At the Boltzmann equation in PET-OMat, on a structure that the potential relaxed and DFT didn't level, α-MnMoO<sub>4</sub> (temperature: 300) (remark: without scattering by spins) shows a lattice thermal conductivity along b at 300 K by the Boltzmann equation in a learned potential of 1.28 W/(m K) and a lattice thermal conductivity along c at 300 K by the Boltzmann equation in a learned potential of 1.34 W/(m K).